Calculated properties

InGaZnO4 (amorphous, quench rate = 270 K/ps), O atom (neighbours Zn at 1.97 Å (which has 4 O), In at 2.18 Å (6 O), In at 2.21 Å (5 O), In at 2.27 Å (4 O); 2.56 Å from the defect) at an O vacancy holding one H (charge 0; as H on metal; the missing O was bonded to 2 In and 1 Ga; nearest metals In at 2.0 Å, Zn at 2.2 Å, Zn at 2.6 Å, Zn at 2.7 Å and Ga at 2.9 Å) / r²SCAN (remark: not checked against measurements; a learned potential made the glass; it may ionize in a larger cell) / ¹⁷O Fermi contact term: -138 MHz / smallest-magnitude principal value of the ¹⁷O hyperfine tensor: -124 MHz / intermediate-magnitude principal value of the ¹⁷O hyperfine tensor: -125 MHz / principal ¹⁷O hyperfine coupling constant of largest magnitude: -166 MHz